{"compound": "Zn2Pd3Cd3", "space_group": "#71", "method": "rev-vdW-DF2", "near-Fermi-level density of states (DOS, window half-width ≈ 0.4 eV) [states/eV per atom]": 0.282}
{"compound": "Fe5Hf", "space_group": "#10", "method": "DFT-PBEsol", "remark": "doubtful: it relaxed to a cell whose proportions differ from the given one's by over 8%", "near-Fermi-level density of states (DOS, window half-width ≈ 0.4 eV) [states/eV per atom]": 0.772, "spin polarization near EF [%]": -4.53, "highest zone-center phonon frequency of the computed cell [cm-1]": 298.4, "largest on-site spin moment [Bohr magnetons]": 2.269}
{"compound": "AlAuPdZr", "space_group": "#44", "method": "DFT-r2SCAN", "near-Fermi-level density of states (DOS, window half-width ≈ 0.4 eV) [states/eV per atom]": 0.431, "highest zone-center phonon frequency of the computed cell [cm-1]": 239.8}
{"compound": "PbAg2SrGe", "space_group": "#5", "method": "DFT-r2SCAN", "near-Fermi-level density of states (DOS, window half-width ≈ 0.4 eV) [states/eV per atom]": 0.295}
{"compound": "SnGe7C4", "space_group": "P3m1", "system": "+0.5% uniaxial strain along [11-20]", "method": "LAK", "near-Fermi-level density of states (DOS, window half-width ≈ 0.4 eV) [states/eV per atom]": 0.126}
{"compound": "In2PSb", "space_group": "C2/m", "method": "DFT-HSE06", "near-Fermi-level density of states (DOS, window half-width ≈ 0.4 eV) [states/eV per atom]": 0.375}
{"compound": "ZrTaSi2O7", "space_group": "C2", "method": "DFT-r2SCAN", "remark": "doubtful: a missing or small moment may come from starting with too little spin, or none", "near-Fermi-level density of states (DOS, window half-width ≈ 0.4 eV) [states/eV per atom]": 0.251}
{"compound": "IrRuNb6", "space_group": "#200", "method": "DFT-HSE06", "near-Fermi-level density of states (DOS, window half-width ≈ 0.4 eV) [states/eV per atom]": 0.412}
{"compound": "Bi6Y3Lu2La", "space_group": "#12", "method": "DFT-PBEsol", "near-Fermi-level density of states (DOS, window half-width ≈ 0.4 eV) [states/eV per atom]": 0.177, "Hill shear modulus [GPa]": 32.13, "Young's modulus (Voigt–Reuss–Hill average) [GPa]": 81.44, "highest zone-center phonon frequency of the computed cell [cm-1]": 163.0, "energy of mixing ΔE_mix (reference states: LaYBi2 and LuYBi2, both in space group R-3m) [meV per atom]": 9.647, "νH": 0.267}
{"compound": "NiRuWNb", "space_group": "#2", "method": "vdW-DF2", "near-Fermi-level density of states (DOS, window half-width ≈ 0.4 eV) [states/eV per atom]": 0.767}
{"compound": "Fe4LaCa3C4", "space_group": "#107", "system": "-1.5% biaxial strain in (100), no Poisson relaxation", "method": "HISS", "near-Fermi-level density of states (DOS, window half-width ≈ 0.4 eV) [states/eV per atom]": 0.314, "strain-induced change in total energy [meV per atom]": 4.996, "⟨σ∥⟩ (tension positive) [GPa]": -3.436}
{"compound": "ordered Al0.25Ga0.75Te", "space_group": "#221", "method": "DFT-HSE06", "near-Fermi-level density of states (DOS, window half-width ≈ 0.4 eV) [states/eV per atom]": 0.355}
{"compound": "Mn4BC", "space_group": "#97", "method": "DFT-HSE06", "near-Fermi-level density of states (DOS, window half-width ≈ 0.4 eV) [states/eV per atom]": 0.639, "highest zone-center phonon frequency of the computed cell [cm-1]": 620.2}
{"compound": "CoNi5Al2", "space_group": "I4/mmm", "method": "DFT-HSE06", "near-Fermi-level density of states (DOS, window half-width ≈ 0.4 eV) [states/eV per atom]": 0.295, "spin polarization near EF [%]": -7.99, "largest on-site spin moment [Bohr magnetons]": 2.013}
{"compound": "SnCu2SeTe2", "space_group": "#36", "method": "DFT (LDA)", "near-Fermi-level density of states (DOS, window half-width ≈ 0.4 eV) [states/eV per atom]": 0.336}
{"compound": "Pb5Si3", "space_group": "#38", "method": "HISS", "near-Fermi-level density of states (DOS, window half-width ≈ 0.4 eV) [states/eV per atom]": 0.325}
{"compound": "Al3PtTa2", "space_group": "#194", "system": "in the Ta2NiAl3 lattice", "method": "WC", "near-Fermi-level density of states (DOS, window half-width ≈ 0.4 eV) [states/eV per atom]": 0.355}
{"compound": "NbVCl6", "space_group": "I4/mmm", "method": "OFR2", "remark": "not the ground state", "near-Fermi-level density of states (DOS, window half-width ≈ 0.4 eV) [states/eV per atom]": 0.494, "largest on-site spin moment [Bohr magnetons]": 2.244}
{"compound": "Mn2BiS", "space_group": "C2/m", "method": "DFT (LDA)", "near-Fermi-level density of states (DOS, window half-width ≈ 0.4 eV) [states/eV per atom]": 0.609, "spin polarization near EF [%]": -36.98, "largest on-site spin moment [Bohr magnetons]": 4.142}
{"compound": "SrTaP2O8", "space_group": "C2/m", "system": "+1% biaxial strain in the (001) plane", "method": "DFT-PBEsol", "near-Fermi-level density of states (DOS, window half-width ≈ 0.4 eV) [states/eV per atom]": 0.414, "strain-induced change in total energy [meV per atom]": 0.719, "⟨σ∥⟩ (tension positive) [GPa]": 0.859}
{"compound": "Ga4V3Ta", "space_group": "#8", "method": "DFT-HSE06", "near-Fermi-level density of states (DOS, window half-width ≈ 0.4 eV) [states/eV per atom]": 0.352}
{"compound": "MoW2VSi8", "space_group": "#47", "method": "DFT-PBEsol", "near-Fermi-level density of states (DOS, window half-width ≈ 0.4 eV) [states/eV per atom]": 0.256, "Hill shear modulus [GPa]": 173.1, "Young's modulus (Voigt–Reuss–Hill average) [GPa]": 410.2, "νH": 0.185, "longitudinal sound velocity vl (polycrystalline) [km s⁻¹]": 7.579, "transverse wave speed cT in a polycrystalline solid [km s⁻¹]": 4.713}
{"compound": "AgC2S2O6F6", "space_group": "P-1", "method": "HSEsol", "near-Fermi-level density of states (DOS, window half-width ≈ 0.4 eV) [states/eV per atom]": 0.097}
{"compound": "ZrTa2N3", "space_group": "#46", "system": "in the Ta2NbN3 lattice", "method": "HSE12s", "near-Fermi-level density of states (DOS, window half-width ≈ 0.4 eV) [states/eV per atom]": 0.193}